First-principles data

Compound & Functional & Remark & Result \\
\hline
Fm-3m Au (100) covered by P4/mbm Mo$_3$B$_2$ (201) & r2SCAN+rVV10 & - & work of interfacial separation 3.14 J m⁻²; shortest distance across the interface 2.16 Å; V$_{CPD}$ -0.345 eV \\
P-43m Cu$_3$TaTe$_4$ (110) covered by I4/m Ti$_5$Se$_4$ (100) & r2SCAN+rVV10 & this method failed a lab check: work of separation & work of interfacial separation 0.668 J m⁻² \\
Pnma GeS (001) covered by P-6m2 InSe (0001) & r2SCAN+rVV10 & - & work of interfacial separation 0.197 J m⁻²; shortest distance across the interface 3.30 Å; interface dipole potential 0.0114 eV \\
Pm-3m HfRu (110) covered by Im-3m Li (100) & r2SCAN+rVV10 & - & work of interfacial separation 2.11 J m⁻²; shortest distance across the interface 2.64 Å; V$_{CPD}$ -1.46 eV \\
P63/mmc Pt2B(0001) on P42/mnm RuO2(100) & r2SCAN+rVV10 & - & work of interfacial separation 1.93 J m⁻²; shortest distance across the interface 1.97 Å; V$_{CPD}$ -0.423 eV \\
I-42d AgInSe$_2$ (101) covered by P6$_2$22 NbSi$_2$ (10-10) & r2SCAN+rVV10 & this method failed a lab check: work of separation & work of interfacial separation 1.56 J m⁻² \\
P63/mmc Hf(0001) on P63/mmc Zr(0001), fit 3 & r2SCAN+rVV10 & - & work of interfacial separation 3.68 J m⁻²; shortest distance across the interface 2.87 Å; V$_{CPD}$ 0.160 eV \\
P6$_3$/mmc Na$_3$As (0001) covered by Fm-3m Th (100) & r2SCAN+rVV10 & this method failed a lab check: work of separation & work of interfacial separation 0.589 J m⁻² \\
P6$_3$/mmc Ti (0001) covered by Pbam Ti$_9$Se$_2$ (010) & r2SCAN+rVV10 & - & work of interfacial separation 3.28 J m⁻²; shortest distance across the interface 2.57 Å; V$_{CPD}$ -0.623 eV \\
Pm-3m BaSnO$_3$ (100) covered by I-4 ZnGa$_2$Te$_4$ (100) & r2SCAN+rVV10 & - & work of interfacial separation 0.289 J m⁻²; shortest distance across the interface 2.85 Å; interface dipole potential -0.554 eV \\
Im-3m Li(110) on Fm-3m Co2MnSi(110) & r2SCAN+rVV10 & - & work of interfacial separation 2.07 J m⁻²; shortest distance across the interface 2.41 Å; V$_{CPD}$ -1.44 eV \\
P6$_3$/mmc Ti$_2$AlC (0001) covered by I4$_1$/amd Sn (100), lattice match 2 & r2SCAN+rVV10 & - & work of interfacial separation 3.42 J m⁻²; shortest distance across the interface 2.80 Å; V$_{CPD}$ -0.634 eV \\
P6$_3$mc GaN (11-20) covered by Fm-3m Cu (100) & r2SCAN+rVV10 & this method failed a lab check: work of separation & work of interfacial separation 1.84 J m⁻² \\
I-42d CuGaS$_2$ (101) covered by Fm-3m Li$_2$S (110) & r2SCAN+rVV10 & - & work of interfacial separation 0.849 J m⁻²; shortest distance across the interface 2.28 Å; interface dipole potential -1.36 eV \\
I4/mmm TiAl$_3$ (101) covered by Fm-3m Au (111) & r2SCAN+rVV10 & - & work of interfacial separation 3.17 J m⁻²; shortest distance across the interface 2.45 Å; V$_{CPD}$ 0.807 eV \\
Pm-3m LaPd$_3$ (100) covered by Fm-3m Ag (100), lattice match 3 & r2SCAN+rVV10 & - & work of interfacial separation 3.25 J m⁻²; shortest distance across the interface 2.79 Å; V$_{CPD}$ -0.516 eV \\